First-principles data

- Hacac on Mo(111), Hacac: acetylacetone (enol): detailed balance with unit sticking on optB88-vdW//rev-vdW-DF2 (remark: the same calculation in rev-vdW-DF2 missed its lab check on binding energies) desorption rate constant at 200 °C, log10(k/s⁻¹) -7.7, desorption rate constant at 300 °C, log10(k/s⁻¹) -3.0, desorption rate constant at 400 °C, log10(k/s⁻¹) 0.3
- O adsorbed on the Ir(111) surface with 1.9 preadsorbed EtCp ligands per nm², 1.61 nm² cell: rev-vdW-DF2 q_Bader(ads) -0.82 e, Δφ on adsorption 0.05 eV, largest harmonic frequency of the adsorbed species 482 cm^-1
- Ga2O3 (amorphous), Ga atom (bonded to 4 O; to 5 O without the defect; 2.78 Å from the defect) at interstitial H (charge -1; as a hydroxyl; nearest metals Ga at 2.6 Å, Ga at 2.6 Å, Ga at 2.8 Å, Ga at 2.9 Å and Ga at 3.1 Å): r²SCAN (remark: such values missed their lab check; a learned potential made the glass; metals trap two of the electrons, and in HSE06 such forms are almost never as stable as charge +1; includes a lasting rearrangement of the glass) ⁷¹Ga quadrupolar coupling constant C_Q 25.5 MHz, ηQ 0.26
- Al (Fm-3m), jump of one solute Ru atom into a neighboring Al vacancy, 2.83 Å jump with fractional vector 0, 0.5, 0.5: RPBE (remark: not checked against measurements) migration barrier 1.60 eV
- 4H-SiC (P63mc, #186), point defect Ge_Si, 4H polytype, hexagonal (h) Si site, neutral, 1e20 defects/cm³, averaged over directions: PBEsol (partly with r2SCAN force constants) + T-matrix and Boltzmann transport (remark: the same calculation in r2SCAN missed its lab check) lattice thermal conductivity (LTC) at T = 200 K 367 W/mK, lattice thermal conductivity (LTC) at T = 400 K 153 W/mK, lattice thermal conductivity (LTC) at T = 600 K 102 W/mK
- amorphous indium gallium zinc oxide with an atomic ratio of In:Ga:Zn = 2:2:1, O atom (neighbours Ga at 1.82 Å (which has 4 O), Ga at 1.88 Å (6 O), Ga at 2.07 Å (5 O); 2.54 Å from the defect) at interstitial H (charge -1; as H on metal; nearest metals Ga at 1.8 Å, In at 2.0 Å, In at 2.7 Å, In at 3.0 Å and Ga at 3.0 Å): LAK on r2SCAN geometries (remark: such values missed their lab check; a learned potential made the glass; usually not the lowest form at this charge) nuclear quadrupole coupling constant C_Q of ¹⁷O 4.95 MHz, ηQ 0.26
- second intermediate in the aqueous cleavage of the Ge-Ge bond of GeH(OH)2-GeH3 (a cluster model of germanium) by OH⁻, 3 further explicit waters, etchant at 1 mol/L, associative path; at this point: with the bond broken and a new group on the center: B3LYP-D4/C-PCM Ge–Ge distance to the leaving group 4.399 angstrom
- reaction SiI* + H* → HI* + Si* on Si-terminated TiSi(210) (axes b < c < a): r2SCAN+rVV10//rev-vdW-DF2 (remark: the same calculation in rev-vdW-DF2 missed its lab check; the saddle is only one stage's, and another may be higher; DFT didn't follow the whole path) ΔE‡ from the separately adsorbed reactants 1.86 eV